Formula & Space group & Case & Functional & min. optical phonon freq. at Γ (imag. as negative) [1/cm] \\
\hline
InAl$_{3}$AsSb$_{3}$ & R3m, #160 & using the GaAl$_{3}$AsSb$_{3}$ cell parameters & r2SCAN & 30.95 \\
NbV3C4 & Pmm2 & - & HSE06 & 130.1 \\